DFT results

r2SCAN run on C6 Pb1 Si2 Ti9 (P-3m1), plane: (0 0 1), along: 1 0 0 finished: ideal shear strength on the (001) plane along the a axis = 1.8 GPa, shear strain at peak stress = 2 %
r2SCAN run on B4 Re1 W1 (P-6m2), plane: (0 0 1), along: 1 0 0 finished: ideal shear strength on the (001) plane along the a axis = 41.8 GPa, shear strain at peak stress = 20 %
r2SCAN run on LaPaB8 (P42/mnm), plane: (0 0 1), along: 1 0 0 finished: ideal shear strength on the (001) plane along the a axis = 23.8 GPa, shear strain at peak stress = 20 %
r2SCAN run on B2 Mg2 Ni1 (P4/mbm), plane: (0 0 1), along: 1 0 0 finished: ideal shear strength on the (001) plane along the a axis = 10.5 GPa, shear strain at peak stress = 20 %